DFT results

Compound  Space group  Theory  Result
SrMg12Zn23O36  Cm  r2SCANh  computed band gap with spin-orbit coupling 2.96 eV; density 4.76 g/cm³; energy above competing phases 67 meV/atom
monoclinic Al7SbC32N16H32Br24  C2  HSE06 hybrid DFT  computed band gap with spin-orbit coupling 2.51 eV
monoclinic Ta16InSc15O64  C2  HSE06 hybrid DFT  computed band gap with spin-orbit coupling 5.71 eV
Zn8In7BP8S8  P1  HSE06 hybrid DFT  computed band gap with spin-orbit coupling 1.90 eV; density 4.37 g/cm³; energy above competing phases 95 meV/atom
Zn8Ga15Ge8SbN32  I-4  r2SCANh  computed band gap with spin-orbit coupling 1.06 eV; density 6.15 g/cm³; energy above competing phases 69 meV/atom
tetragonal Cu32PbBa15O32  I-4m2  HSE06 hybrid DFT  computed band gap with spin-orbit coupling 2.59 eV; density 6.01 g/cm³; energy above competing phases 6 meV/atom
monoclinic Sc31SbO64  Cm  HSE06 hybrid DFT  computed band gap with spin-orbit coupling 3.63 eV
monoclinic ordered Sr0.125Ca0.875ZnO2  Cm  r2SCANh  computed band gap with spin-orbit coupling 3.58 eV; density 4.94 g/cm³; energy above competing phases 40 meV/atom
Ga15AlAs12P4  R3m  r2SCANh  computed band gap with spin-orbit coupling 1.81 eV; density 4.95 g/cm³; energy above competing phases 9 meV/atom
Rb8KNa15Sb8Se32  I-4  HSEsol  computed band gap with spin-orbit coupling 2.52 eV; density 3.74 g/cm³; energy above competing phases 4 meV/atom
Cu16Al15SbSe16S16  C2  HSEsol  computed band gap with spin-orbit coupling 1.78 eV; density 4.33 g/cm³; energy above competing phases 32 meV/atom
BaMg24Zn7S32  P-43m  r2SCANh  computed band gap with spin-orbit coupling 4.03 eV; density 2.55 g/cm³; energy above competing phases 58 meV/atom
triclinic In6Bi17LuO36  P1  r2SCANh  computed band gap with spin-orbit coupling 3.05 eV; density 8.48 g/cm³; energy above competing phases 70 meV/atom
triclinic ordered BaIn0.0625Al1.9375O4  P1  HSE06 hybrid DFT  computed band gap with spin-orbit coupling 5.56 eV
triclinic Ga8CuAg7Te8S8  P1  HSEsol  computed band gap with spin-orbit coupling 1.48 eV; density 5.59 g/cm³; energy above competing phases 39 meV/atom
tetragonal Al15Ga16BAs32  I-42m  r2SCANh  computed band gap with spin-orbit coupling 1.85 eV; density 4.56 g/cm³; energy above competing phases 20 meV/atom